Simulation summary

| Compound | Space group | Theory | Remark | Result |
|---|---|---|---|---|
| Fe1 Mn1 Nb4 O12 | #18 | derived from the RPA on the spins' coupling (on r2SCAN+U's orbitals) | too small to rank the orders | energy gain of the best antiparallel spin arrangement over parallel alignment in the random phase approximation 1.8 meV per magnetic atom |
| Cd5 S1 Se4 | #156 | G0W0 with spin-orbit coupling | - | calculated energy gap 1.68 eV |
| In4 P1 Sb3 | #215 | r2SCAN+rVV10 | - | density 5.52 g/cm^3; signed distance to the hull of all other phases (positive above) 34 meV atom⁻¹; cohesive energy 3.02 eV per atom |
| Se1 Ti1 | #187 | DFT (r2SCAN) | - | net magnetic moment μ 0.00 μB/atom |
| L12 CoPt3 | - | r2SCAN+DMFT at 600 K with a fixed double counting, paramagnetic | - | gap in the paramagnetic DMFT spectral function 0.0 eV |
| Te2 Tl1 Tm1 | #166 | HSE06+D3 | - | bulk modulus K at the HSE06 level 39 GPa; shear modulus calculated with the HSE06 hybrid functional 25 GPa; Young's modulus calculated with HSE06 61 GPa; average elastic wave velocity v_m 1.929 km/s; G_min 14.3 GPa |
| In4 O12 Pb3 | #2 | hybrid DFT (HSE06) | - | calculated lowest direct bandgap 1.48 eV |
| Cu2 Ge1 S2 Te1 | #9 | DFT (r2SCAN) | - | net magnetic moment μ 0.00 μB/atom |